clean Si(001)-2×1 with +3.0% in-plane biaxial strain, reaction N (adatom) + Si (top layer) → N (top layer) + Si (adatom) (incorporation of an adatom), slab model with a 2.51 nm² lateral cell by r2SCAN+rVV10 (remark: a bare dimer is flat rather than buckled in some state; its electronic state is in doubt; on this stretched face a flat dimer may be lower) → average N–host bond length for N in the top layer 1.83 Å
GaAs(110) clean surface, reaction N (adatom) + As (top layer) → N (top layer) + As (adatom) (incorporation of an adatom), slab model with a 1.35 nm² lateral cell by r2SCAN+rVV10 (remark: includes a rearrangement of the surface) → average N–host bond length for N in the top layer 1.88 Å